Calculated properties

r2SCAN+rVV10 run on F2 adsorbed on TiN(111) terminated by a complete O layer on the sites of the next N layer, molecular adsorption, coverage 1.08 nm⁻² (remark: a lower site may have been missed; an idealized termination; at best metastable, as a reacted form is lower in r2SCAN+rVV10) finished: d_min(F_ads···Ti_surf), nonbonded = 3.17 Å, largest adsorption-induced change in F-F bond length = 0.026 Å